First-principles data

With r2SCAN meta-GGA, we obtain for WGe2 in I4/mmm (+0.5% uniaxial strain parallel to [110]) an electronic density of states near the Fermi level (within about 0.2 eV) of 0.206 states/eV per atom, an average Fermi velocity of 4.603 10⁵ m/s, a ΔE vs. the undeformed cell of 0.440 meV per atom and an axial stress under uniaxial loading (tensile positive) of 1.942 GPa. Calculations on Mo2N in R-3m (at 4 GPa) with r2SCAN meta-GGA yield a lowest optical phonon frequency at Γ (imaginary shown as negative) of 132.1 1/cm. With r2SCAN meta-GGA, we obtain for Ti3Fe2Zn in P4/mmm (at 5 GPa) a calculated electronic band gap of 0.00 eV. With RPA@r2SCAN, we obtain for Mo4NbTi in F-43m a formation energy from the elements of 0.05 eV/atom. Calculations on Ga2AuLa in R-3m (+1.5% biaxial strain parallel to (0001)) with PET-MAD-S 1.6 (machine-learned potential) yield a ΔE vs. the undeformed cell of 5.404 meV per atom and an average in-plane normal stress (+ tensile, − compressive) of 2.530 GPa. With DFT (PBEsol), we obtain for Fe2BiSbO8 in Immm (+2.4% uniaxial strain along [100]) a maximum local spin moment of 1.809 Bohr magnetons, a ΔE vs. the undeformed cell of 4.606 meV per atom and an axial stress under uniaxial loading (tensile positive) of 5.477 GPa. Calculations on Hf3ZrO8 in P-4m2 (-1.5% biaxial strain in the (100) plane) with r2SCAN meta-GGA (remark: without LO-TO splitting) yield a highest Γ-point phonon frequency of 681 1/cm. With DFT (PBEsol), we obtain for Ba4N2BrI in R-3m (remark: without LO-TO splitting) a highest Γ-point phonon frequency of 392 1/cm. Calculations on HfSSe in P3m1 with r2SCAN+D3(BJ) (remark: without LO-TO splitting) yield a highest Γ-point phonon frequency of 378 1/cm. Calculations on Cd2AsI in I-42d (at p = 3 GPa) with CAM-B3LYP yield a lowest optical phonon frequency at Γ (imaginary shown as negative) of 28.44 1/cm. With HSE06 hybrid DFT, we obtain for TiAgZnAl in Pmmm (remark: doubtful: it relaxed to a cell whose proportions differ from the given one's by over 8%) a calculated electronic band gap of 0.00 eV. With SevenNet-l3i5 (machine-learned potential), we obtain for InB3N4 in Cm (-0.5% biaxial strain parallel to (001)) a ΔE vs. the undeformed cell of 0.553 meV per atom and an average in-plane normal stress (+ tensile, − compressive) of -1.919 GPa. With r2SCAN meta-GGA, we obtain for Sr2SnO2S2 in C2/m a lattice constant a of 12.14 Å, a length of lattice vector b of 3.830 Å, a unit-cell edge length c of 7.024 Å, a crystal density of 4.638 g/cm3, an average distance from each atom to its closest neighbor of 2.298 Å and an angle β between the conventional lattice vectors a and c of 121.2 °. With rVV10, we obtain for Ga2Te3 in C2/m an ω_max(Γ) of the simulation cell of 225.0 1/cm. Calculations on CdO in F-43m (at p = 3 GPa) with r2SCAN meta-GGA (remark: doubtful: the gap is so narrow that the bands may be crossed or inverted) yield a calculated electronic band gap of 0.03 eV. Experimentally, CdO (Fm-3m) at ambient pressure has an optical gap of 2.2 eV. With HSE06 hybrid DFT, we obtain for Ga2NiRhLa in I-4m2 (lattice fixed to that of SrRhNiGa2) an electronic density of states near the Fermi level (within about 0.2 eV) of 0.511 states/eV per atom. With r2SCAN meta-GGA, we obtain for InCd2AgS4 in I-42m (-4.5% biaxial strain parallel to (001)) a perpendicular strain ε⊥ along the (001) normal of 6.556 %. Calculations on Cd5Se3Te2 in Imm2 (-0.8% biaxial strain parallel to (010)) with HSE06 hybrid DFT yield a maximum first-shell bond length around cadmium of 2.834 Å and a perpendicular strain ε⊥ along the (010) normal of 0.745 %. Calculations on YScAg4 in C2/m (+1% biaxial strain in the (010) plane) with HSE06 hybrid DFT yield an electronic density of states near the Fermi level (within about 0.2 eV) of 0.346 states/eV per atom, a ΔE vs. the undeformed cell of 1.221 meV per atom and an average in-plane normal stress (+ tensile, − compressive) of 0.988 GPa. With HISS, we obtain for KClF6 in R-3 (+2.25% uniaxial strain parallel to [11-20]) a calculated electronic band gap of 4.87 eV. With DFT-LDA, we obtain for SnZnPb2Te4 in R-3m a formation energy from the elements of -0.26 eV/atom. With PET-OMat-S (machine-learned potential), we obtain for InAl3P3Bi in P3m1 a Hill-averaged shear modulus GH of 28.51 GPa, an isotropic Young's modulus in the Voigt–Reuss–Hill (VRH) scheme of 73.76 GPa, an elastic stiffness c11 of 93.47 GPa, an elastic stiffness c12 of 41.51 GPa, an elastic stiffness c13 of 37.07 GPa and an elastic stiffness c33 of 119.5 GPa. Calculations on RuRh4Al5 in P4/m with DFT (PBEsol) yield a formation energy from the elements of -1.04 eV/atom. With DFT (PBEsol), we obtain for SnGe2SiO8 in C2/m a formation energy from the elements of -1.99 eV/atom. With HSE06 hybrid DFT, we obtain for Cs2CN2 in C2/m a calculated Eg^dir of 4.016 eV. Calculations on perovskite MgKF3 in Pm-3m with DFT (PBEsol) yield an ω_max(Γ) of the simulation cell of 496.9 1/cm. Calculations on zinc-blende BeO with MACE-MPA-0 (machine-learned potential) yield a formation energy from the elements of -2.89 eV/atom. As measured, BeO (bromellite, P63mc) has a formation enthalpy of -609.4 kJ/mol (298.15 K). Calculations on AlInCdSe3Te in P1 (+3.6% uniaxial strain parallel to [100]) with r2SCAN meta-GGA yield a lowest optical phonon frequency at Γ (imaginary shown as negative) of 55.25 1/cm, an average high-frequency dielectric constant of 6.481 and a polarization-averaged long-wavelength refractive index of 2.546. With N12, we obtain for Sc3N2 in R-3m (remark: without LO-TO splitting) a highest Γ-point phonon frequency of 520 1/cm. With DFT-LDA, we obtain for Mg2SSe in P-4m2 a total energy with respect to the R-3m structure of 64.68 meV per atom. Calculations on PdSr3As4 in Immm (+1.2% biaxial strain parallel to (001)) with r2SCAN meta-GGA yield a cell volume per atom of 27.7 Å^3/atom. With HSE12, we obtain for CaN2 in I4/mmm (lattice fixed to that of SrN2) an electronic density of states near the Fermi level (within about 0.2 eV) of 0.352 states/eV per atom and an average Fermi velocity of 6.580 10⁵ m/s.